Relaxed structures from a DFT study of S on C's site at the Si core of the 30° Shockley partial in SiC (F-43m)

They can include metastable forms and reference structures, such as a clean host or a free molecule. Learned potentials proposed many of the starting structures, and made any amorphous part.

The defect in the dipole's cell (C287SSi288), relaxed in r2SCAN:
576
Lattice="16.4965 -15.1155 0.7512 15.6266 15.1155 -0.6638 0 0 12.3218" pbc="T T T"
C 9.609 7.227 -0.271
Si 20.324 5.356 -0.174
C 20.318 7.23 -0.175
Si 11.404 7.849 -0.188
Si 22.082 7.868 -0.23
C 11.425 9.746 -0.167
C 16.845 2.197 -0.055
Si 13.268 2.825 -0.09
Si 18.6 2.834 -0.081
C 13.22 4.71 -0.142
C 18.566 4.716 -0.126
Si 14.998 5.337 -0.122
C 14.985 7.224 -0.133
Si 16.762 7.851 -0.13
C 16.771 9.738 -0.105
Si 13.22 10.365 -0.107
Si 18.546 10.363 -0.124
C 18.57 12.248 -0.072
Si 11.666 0.3 0.042
Si 16.929 0.313 0.031
C 13.272 12.26 -0.037
Si 15.073 12.895 -0.019
C 9.973 -0.364 0.115
Si 9.988 -2.25 0.229
Si 20.623 -2.192 0.178
C 22.519 -5.337 0.32
C 24.323 -2.767 0.341
Si 8.251 -4.812 0.364
Si 24.313 -4.693 0.391
C 8.273 -2.994 0.36
C 6.461 -5.388 0.451
Si 4.707 -2.233 0.546
Si 26.164 -2.217 0.649
C 4.737 -0.337 0.657
Si 3.053 0.32 0.743
C 31.691 -0.322 0.842
Si 29.943 0.313 0.894
C 3.241 2.211 0.913
C 26.34 -0.316 0.951
Si 5.064 2.821 0.975
Si 26.795 2.973 1.105
C 5.101 4.713 1.059
S 24.744 2.307 1.238
C 26.562 4.787 1.16
Si 6.909 5.317 1.191
Si 8.711 7.866 1.245
C 7.369 -0.501 1.26
C 8.785 2.144 1.318
C 10.525 4.7 1.33
Si 22.974 5.4 1.284
C 22.98 7.257 1.293
Si 10.566 2.808 1.386
Si 21.245 2.853 1.398
C 15.898 4.711 1.426
C 21.227 4.732 1.362
Si 12.314 5.331 1.382
Si 17.67 5.339 1.415
C 12.303 7.224 1.366
C 17.654 7.224 1.406
Si 14.092 7.848 1.405
Si 19.428 7.853 1.377
C 14.106 9.741 1.432
C 19.428 9.733 1.398
Si 15.893 10.367 1.447
C 23.037 -0.343 1.496
C 14.176 2.195 1.474
C 19.505 2.205 1.463
Si 15.946 2.825 1.474
C 15.936 12.259 1.508
Si 17.723 12.894 1.496
C 12.522 -0.326 1.621
C 17.842 -0.317 1.585
Si 9.002 0.269 1.571
Si 14.278 0.309 1.584
Si 19.596 0.319 1.55
C 14.414 -12.902 1.688
Si 16.203 -12.269 1.669
C 16.237 -10.38 1.729
Si 18.027 -9.752 1.742
Si 16.224 -4.716 1.74
C 16.171 -2.833 1.69
Si 12.609 -2.209 1.707
Si 17.941 -2.204 1.687
Si 24.736 0.206 1.684
Si 12.725 -9.708 1.774
C 18.034 -7.864 1.766
C 12.696 -7.844 1.794
Si 14.476 -7.221 1.764
Si 19.823 -7.241 1.802
C 19.808 -5.352 1.783
C 14.448 -5.343 1.753
Si 10.888 -4.732 1.815
Si 21.593 -4.729 1.833
C 10.854 -2.853 1.781
C 21.541 -2.84 1.77
Si 7.359 -2.302 1.841
Si 23.315 -2.212 1.799
C 23.417 -7.888 1.921
Si 9.133 -7.246 1.893
C 9.123 -5.381 1.907
C 25.221 -5.335 1.97
Si 5.573 -4.762 2.007
C 5.589 -2.891 2.036
Si 27.029 -4.741 2.117
Si 5.8 0.275 2.114
C 27.071 -2.844 2.193
Si 28.892 -2.227 2.263
C 2.194 -0.326 2.276
Si 0.451 0.315 2.326
C 29.046 -0.325 2.416
Si 27.328 0.315 2.511
C 5.991 2.153 2.506
C 27.409 2.226 2.652
Si 25.665 5.396 2.738
Si 7.819 2.745 2.782
C 7.814 4.663 2.767
C 23.867 4.822 2.824
Si 9.607 5.318 2.842
C 9.609 7.226 2.811
Si 22.084 7.876 2.849
C 13.217 4.707 2.939
Si 20.325 5.356 2.915
C 14.985 7.224 2.948
C 20.32 7.233 2.905
Si 11.403 7.85 2.894
C 11.423 9.747 2.916
C 11.481 2.183 2.968
C 16.849 2.197 3.025
C 22.117 2.218 2.954
Si 13.262 2.819 2.992
Si 18.603 2.835 2.998
C 18.567 4.717 2.954
Si 14.997 5.336 2.959
Si 16.764 7.852 2.951
C 16.777 9.741 2.975
Si 13.218 10.367 2.975
Si 18.556 10.368 2.955
C 13.264 12.263 3.048
C 18.601 12.26 3.007
C 15.187 -0.321 3.129
C 20.474 -0.315 3.124
Si 11.583 0.303 3.135
Si 16.938 0.312 3.111
Si 22.197 0.319 3.057
Si 23.738 3.031 3.065
Si 15.063 12.894 3.064
C 17.066 -12.904 3.201
Si 18.865 -12.273 3.213
C 13.509 -2.84 3.247
Si 15.269 -2.204 3.218
C 9.789 -0.344 3.216
Si 13.577 -12.258 3.263
C 13.577 -10.371 3.301
C 18.909 -10.384 3.283
Si 20.707 -9.763 3.34
Si 15.361 -9.741 3.281
C 15.358 -7.858 3.301
Si 17.14 -7.231 3.303
C 11.785 -5.357 3.34
C 17.12 -5.347 3.29
Si 13.552 -4.719 3.294
Si 18.899 -4.721 3.306
C 18.848 -2.836 3.252
Si 9.944 -2.218 3.314
Si 20.617 -2.203 3.273
C 10.032 -7.867 3.406
C 20.723 -7.867 3.357
Si 11.804 -7.228 3.35
Si 22.517 -7.243 3.433
C 22.521 -5.335 3.4
C 24.326 -2.758 3.42
C 6.453 -5.371 3.532
Si 8.215 -4.732 3.451
Si 24.315 -4.69 3.475
C 8.179 -2.818 3.452
Si 4.769 -2.241 3.622
Si 26.18 -2.199 3.732
C 4.949 -0.349 3.714
Si 3.152 0.304 3.806
C 31.664 -0.324 3.929
Si 29.923 0.314 3.991
Si 24.773 0.492 4.001
C 3.265 2.199 3.987
Si 5.079 2.811 4.049
C 26.437 -0.311 4.052
C 5.107 4.708 4.132
Si 26.547 2.909 4.227
C 26.551 4.769 4.247
Si 6.911 5.317 4.268
Si 8.712 7.867 4.325
C 8.751 2.126 4.417
C 24.788 2.318 4.363
C 10.517 4.691 4.412
C 21.221 4.735 4.447
Si 22.968 5.417 4.397
C 12.302 7.22 4.446
C 22.976 7.27 4.376
Si 10.553 2.795 4.473
Si 21.227 2.854 4.509
C 15.899 4.711 4.506
Si 12.31 5.326 4.463
Si 17.671 5.34 4.495
C 17.653 7.224 4.486
Si 14.091 7.847 4.485
Si 19.425 7.85 4.459
C 14.106 9.74 4.511
C 19.426 9.73 4.481
Si 15.893 10.366 4.525
C 23.189 -0.282 4.609
Si 14.282 0.309 4.646
Si 19.576 0.314 4.647
C 14.178 2.194 4.551
C 19.491 2.204 4.551
Si 15.946 2.824 4.553
C 15.938 12.259 4.583
Si 17.726 12.896 4.567
C 12.53 -0.328 4.668
C 17.829 -0.32 4.67
C 14.412 -12.903 4.78
Si 16.198 -12.267 4.755
C 16.236 -10.379 4.811
Si 18.025 -9.748 4.824
C 18.034 -7.86 4.847
Si 14.47 -7.227 4.848
C 14.445 -5.347 4.836
Si 16.22 -4.719 4.823
C 10.855 -2.858 4.836
C 16.169 -2.835 4.774
C 21.57 -2.814 4.849
Si 12.61 -2.212 4.775
Si 17.937 -2.204 4.77
Si 8.93 0.262 4.823
Si 12.703 -9.728 4.861
C 12.693 -7.854 4.878
Si 19.825 -7.236 4.884
C 19.815 -5.343 4.864
Si 10.889 -4.735 4.883
Si 21.606 -4.71 4.914
Si 23.358 -2.161 4.887
C 23.418 -7.888 5
Si 9.134 -7.243 4.957
C 9.124 -5.382 4.953
C 25.221 -5.334 5.05
Si 5.57 -4.765 5.099
C 5.576 -2.9 5.149
Si 7.337 -2.296 5.102
Si 27.026 -4.735 5.2
C 27.063 -2.835 5.283
C 2.207 -0.323 5.321
Si 28.882 -2.215 5.352
Si 0.459 0.315 5.383
Si 5.723 0.292 5.367
C 29.017 -0.316 5.519
Si 27.27 0.335 5.611
C 5.958 2.178 5.605
C 7.34 -0.49 5.682
C 27.386 2.231 5.727
C 7.809 4.672 5.848
Si 25.653 5.394 5.814
Si 7.8 2.76 5.872
Si 23.879 2.909 5.919
C 23.878 4.779 5.889
Si 9.605 5.321 5.924
C 9.609 7.227 5.891
Si 22.081 7.872 5.936
C 11.497 2.184 6.046
C 22.151 2.226 6.02
C 13.22 4.71 6.019
C 18.563 4.716 6.037
Si 14.998 5.337 6.039
Si 20.322 5.356 5.995
C 14.985 7.224 6.028
C 20.316 7.231 5.988
Si 11.404 7.85 5.973
Si 16.762 7.851 6.031
C 11.426 9.748 5.994
Si 18.546 10.364 6.036
Si 22.24 0.34 6.117
C 16.842 2.197 6.108
Si 13.268 2.825 6.07
Si 18.596 2.833 6.087
C 16.771 9.738 6.056
Si 13.22 10.367 6.054
C 18.57 12.249 6.089
C 13.271 12.261 6.124
Si 15.072 12.896 6.142
C 15.17 -0.321 6.213
C 20.495 -0.307 6.184
Si 11.666 0.3 6.203
Si 16.927 0.312 6.194
C 17.071 -12.904 6.276
Si 13.539 -12.262 6.338
Si 18.869 -12.274 6.288
C 13.498 -2.837 6.328
C 18.854 -2.832 6.33
Si 15.262 -2.204 6.3
Si 20.625 -2.19 6.344
C 9.973 -0.364 6.276
C 13.572 -10.375 6.382
C 18.911 -10.384 6.358
Si 20.709 -9.766 6.416
Si 15.354 -9.745 6.361
C 15.357 -7.861 6.382
C 20.724 -7.869 6.436
Si 11.798 -7.227 6.429
Si 17.139 -7.231 6.383
C 11.776 -5.351 6.422
C 17.122 -5.347 6.369
Si 13.547 -4.718 6.376
Si 18.902 -4.718 6.387
Si 9.988 -2.25 6.39
C 10.022 -7.853 6.487
Si 22.518 -7.243 6.514
C 22.521 -5.335 6.481
Si 8.25 -4.812 6.526
C 8.273 -2.993 6.521
C 24.323 -2.763 6.501
C 6.46 -5.385 6.613
Si 24.313 -4.686 6.553
Si 4.707 -2.232 6.707
Si 26.149 -2.179 6.815
C 4.737 -0.337 6.818
Si 3.053 0.32 6.904
C 31.69 -0.321 7.004
C 26.31 -0.285 7.11
Si 29.94 0.316 7.058
C 3.243 2.211 7.074
Si 5.064 2.822 7.136
C 5.102 4.714 7.22
Si 26.53 2.897 7.291
C 26.547 4.765 7.325
C 7.369 -0.501 7.42
C 24.758 2.34 7.412
Si 6.909 5.319 7.352
Si 22.983 5.398 7.444
Si 8.711 7.868 7.405
C 8.785 2.145 7.479
Si 10.566 2.808 7.547
C 10.525 4.7 7.49
C 21.227 4.732 7.523
Si 12.314 5.331 7.543
C 12.304 7.224 7.526
C 22.979 7.261 7.452
Si 19.426 7.855 7.538
C 14.174 2.195 7.635
C 19.504 2.206 7.626
Si 15.943 2.826 7.634
Si 21.253 2.847 7.563
C 15.896 4.712 7.587
Si 17.667 5.34 7.576
C 17.653 7.225 7.567
Si 14.092 7.848 7.566
C 14.107 9.741 7.593
C 19.427 9.735 7.558
Si 15.893 10.367 7.607
C 17.84 -0.318 7.746
C 23.086 -0.311 7.655
Si 9.002 0.269 7.732
Si 14.276 0.309 7.745
Si 19.594 0.32 7.713
Si 24.728 0.516 7.748
C 15.936 12.259 7.669
Si 17.723 12.894 7.656
Si 16.196 -12.27 7.831
Si 17.941 -2.204 7.848
C 12.521 -0.326 7.782
C 14.409 -12.903 7.85
C 16.235 -10.381 7.89
Si 18.025 -9.752 7.903
Si 12.695 -9.733 7.936
C 18.034 -7.863 7.927
Si 14.468 -7.228 7.926
C 14.446 -5.347 7.914
C 19.812 -5.347 7.944
Si 16.222 -4.718 7.901
C 10.854 -2.853 7.942
C 16.171 -2.834 7.851
C 21.557 -2.824 7.93
Si 12.609 -2.209 7.868
C 12.691 -7.856 7.955
Si 19.824 -7.237 7.963
Si 10.888 -4.732 7.976
Si 21.6 -4.715 7.994
Si 7.359 -2.301 8.001
Si 23.334 -2.166 7.953
C 23.418 -7.886 8.082
Si 9.132 -7.244 8.054
C 9.123 -5.378 8.068
C 25.222 -5.332 8.129
Si 5.572 -4.758 8.168
C 5.588 -2.889 8.197
Si 27.027 -4.732 8.274
C 27.068 -2.834 8.349
Si 5.8 0.275 8.274
Si 28.887 -2.221 8.422
C 2.194 -0.325 8.437
Si 0.451 0.315 8.486
C 29.035 -0.322 8.574
Si 27.304 0.322 8.66
C 5.991 2.154 8.667
C 27.386 2.226 8.799
Si 7.819 2.745 8.943
Si 23.877 2.956 8.949
C 7.815 4.663 8.927
Si 25.659 5.395 8.881
C 23.873 4.806 8.967
Si 9.607 5.318 9.003
C 9.609 7.226 8.971
Si 22.084 7.88 9.004
C 11.48 2.183 9.129
C 22.157 2.227 9.096
C 13.217 4.707 9.1
C 18.565 4.718 9.113
Si 14.996 5.336 9.12
Si 20.324 5.359 9.068
C 14.985 7.224 9.109
C 20.318 7.236 9.064
Si 11.403 7.85 9.053
Si 16.764 7.853 9.112
C 11.423 9.748 9.073
C 16.777 9.742 9.136
Si 13.217 10.367 9.134
Si 18.556 10.369 9.117
Si 22.211 0.333 9.197
C 16.845 2.198 9.184
Si 13.261 2.819 9.153
Si 18.598 2.836 9.154
C 13.264 12.263 9.206
C 18.601 12.26 9.168
Si 15.063 12.895 9.223
C 15.187 -0.321 9.29
C 20.482 -0.309 9.28
Si 11.583 0.303 9.296
Si 16.936 0.313 9.272
C 17.068 -12.904 9.358
Si 13.54 -12.262 9.405
Si 18.865 -12.273 9.372
C 18.91 -10.383 9.443
Si 15.354 -9.745 9.439
C 13.509 -2.84 9.407
C 18.853 -2.833 9.412
Si 15.269 -2.204 9.379
Si 20.624 -2.195 9.43
C 9.789 -0.343 9.377
C 13.572 -10.375 9.46
Si 20.707 -9.761 9.5
C 15.357 -7.86 9.462
C 20.724 -7.865 9.518
Si 11.803 -7.23 9.508
Si 17.139 -7.231 9.463
C 11.785 -5.357 9.501
C 17.121 -5.346 9.45
Si 13.552 -4.72 9.454
Si 18.902 -4.718 9.466
Si 9.944 -2.217 9.475
C 10.032 -7.863 9.567
Si 22.518 -7.24 9.594
C 22.523 -5.331 9.561
Si 8.215 -4.731 9.612
Si 24.317 -4.682 9.632
C 8.179 -2.817 9.613
C 24.333 -2.75 9.577
C 6.452 -5.367 9.692
Si 4.768 -2.241 9.784
Si 26.178 -2.194 9.889
C 4.95 -0.348 9.875
Si 3.152 0.304 9.967
C 31.662 -0.323 10.089
Si 29.918 0.314 10.142
Si 24.771 0.511 10.105
C 3.265 2.199 10.148
C 26.424 -0.316 10.205
Si 5.079 2.811 10.209
C 5.107 4.708 10.292
Si 26.549 2.914 10.358
C 26.555 4.774 10.403
Si 6.91 5.317 10.428
C 24.792 2.34 10.457
Si 22.97 5.418 10.507
C 22.976 7.271 10.529
Si 8.711 7.867 10.484
C 8.751 2.126 10.579
Si 10.553 2.795 10.634
Si 21.227 2.856 10.617
C 10.517 4.691 10.573
C 21.221 4.738 10.6
Si 12.31 5.327 10.624
C 12.302 7.221 10.606
C 17.653 7.224 10.647
Si 14.091 7.847 10.646
Si 19.425 7.85 10.618
C 19.426 9.73 10.643
C 14.178 2.195 10.712
C 19.491 2.206 10.701
Si 15.946 2.824 10.713
C 15.899 4.711 10.667
Si 17.671 5.341 10.655
C 14.106 9.74 10.671
Si 15.893 10.366 10.686
C 15.937 12.259 10.743
Si 17.726 12.895 10.728
C 12.53 -0.328 10.829
C 17.83 -0.318 10.83
C 23.198 -0.272 10.761
Si 14.282 0.309 10.807
Si 19.578 0.315 10.799
C 14.412 -12.903 10.921
Si 16.198 -12.267 10.907
C 16.17 -2.834 10.934
Si 12.61 -2.211 10.935
Si 17.939 -2.203 10.929
C 16.236 -10.379 10.969
Si 12.704 -9.725 11.013
Si 18.025 -9.748 10.983
C 12.694 -7.852 11.038
C 18.035 -7.859 11.007
Si 14.471 -7.226 11.007
Si 19.826 -7.234 11.044
C 14.446 -5.345 10.997
C 19.816 -5.341 11.025
Si 10.889 -4.734 11.042
Si 16.221 -4.717 10.983
C 10.855 -2.857 10.997
C 21.575 -2.81 11.009
Si 23.363 -2.151 11.039
Si 8.93 0.262 10.984
Si 9.135 -7.241 11.112
C 9.124 -5.38 11.114
Si 21.608 -4.708 11.073
C 23.418 -7.888 11.161
C 25.221 -5.334 11.209
Si 5.57 -4.765 11.26
C 5.576 -2.9 11.31
Si 7.337 -2.296 11.263
Si 27.027 -4.741 11.357
C 27.067 -2.843 11.437
Si 28.886 -2.22 11.51
C 2.206 -0.323 11.481
Si 0.458 0.315 11.541
Si 5.723 0.292 11.528
C 29.016 -0.319 11.678
C 7.34 -0.49 11.843
Si 27.268 0.319 11.75
C 5.958 2.178 11.766
Si 23.746 3.005 11.797
C 27.415 2.226 11.859
Si 7.799 2.76 12.033
C 7.808 4.671 12.009
C 23.874 4.811 12.037
Si 25.663 5.403 11.954
Si 9.605 5.32 12.085
C 11.497 2.184 12.207
C 22.129 2.228 12.162
C 20.494 -0.306 12.339
Si 22.236 0.336 12.254
C 17.07 -12.904 12.433
Si 18.869 -12.274 12.447
C 15.171 -0.32 12.374
Si 13.577 -12.26 12.475
C 13.578 -10.372 12.538
C 18.911 -10.384 12.518
Si 15.362 -9.741 12.518
C 15.36 -7.858 12.543
Si 17.142 -7.23 12.543
C 17.122 -5.346 12.53
Si 13.548 -4.716 12.535
Si 18.902 -4.718 12.548
C 13.499 -2.835 12.488
C 18.854 -2.832 12.491
Si 15.263 -2.203 12.46
Si 20.709 -9.767 12.576
C 10.024 -7.851 12.647
C 20.724 -7.87 12.596
Si 11.8 -7.222 12.585
C 11.776 -5.349 12.582
Si 22.517 -7.245 12.674
